DFT results

| crystal | space group | case | measured | theory | remark | result |
|---|---|---|---|---|---|---|
| WC-type niobium nitride | P-6m2 | - | - | DFT (r2SCAN) | - | density of states N(E) averaged over approximately E_F ± 0.2 eV 0.090 states/eV per atom |
| Ni9Al2Ge | P-3m1 | - | - | DFT-PBE | - | maximum local spin moment 0.168 μB |
| cubic vanadium nitride | - | - | formation enthalpy -218 kJ/mol (face centred cubic) | RPBE | - | ΔH_f -0.75 eV per atom |
| wurtzite aluminum nitride | P6_3mc | - | C44 124 GPa (wurtzite), Poisson's ratio 0.24 (ceramic, 298 K, hot-pressed), Knoop hardness 1230 kgf/mm², or 12.06 GPa (100 g load), longitudinal speed of sound 10400 m/s (single crystal, thickness extensional mode), transverse speed of sound 6333 m/s, or 6.333 km/s (wurtzite), Debye temperature 950 K (hexagonal, from elastic constants, from polycrystalline elastic constants) | PET-OMAD-S (machine-learned potential) | - | elastic modulus C44 104.1 GPa; ν (Hill average) 0.248; empirically predicted hardness H_V 17.68 GPa; v_L (polycrystal) 10.36 km s⁻¹; transverse wave speed c_T in a polycrystalline solid 6.000 km s⁻¹; Debye temperature from elastic constants 906.4 K |
| Pt-Mn compound PtMn3 | Pm-3m | - | - | DFT-PBE | not the ground state | magnetic moment 0.53 μ_B/atom |
| strontium ruthenium tantalum oxide (Sr2RuTaO6) | P4/mmm | +1.5% uniaxial deformation along [110] | - | DFT (LDA) | - | magnetic moment 0.08 μ_B/atom |
| As3Ga8P2Sb3 | P3m1 | - | - | MACE-MPA-0 (machine-learned potential) | - | atomic volume 25.3 Å^3/atom |
| calcium magnesium fluoride (CaMgF4) | Cmcm | - | - | DFT-PBE | - | crystallographic density D_x 2.829 g cm⁻³; mean nearest-neighbour distance 2.063 Å; cell parameter a 3.896 Å; unit-cell edge length b 15.43 Å; c-axis lattice parameter 5.485 Å; minimum Mg–neighbor distance d_min 1.906 Å |